Simulation summary

formula & space group & theory & result & measured \\
\hline
Al2AsSb & P-4m2 & GGA-PBE & shear modulus (Hill average) 33.55 GPa; Young's modulus (Hill average) 84.22 GPa; elastic constant C11 108.1 GPa; elastic constant C12 22.12 GPa; elastic constant C13 41.60 GPa & - \\
wurtzite CdO & - & GGA-PBEsol & elastic constant C44 17.86 GPa; Poisson's ratio (Hill average) 0.425; longitudinal speed of sound in a polycrystal 4.362 km/s; transverse speed of sound in a polycrystal 1.577 km/s; elastic Debye temperature 210.3 K & CdO (cubic, Fm-3m): Debye temperature 415 K \\
LiScSe$_{2}$ & No. 74 & LDA & energy of formation -1.70 eV/atom & - \\
CuScSn2O6 & Amm2 & HSE03 & calculated band gap 1.69 eV & - \\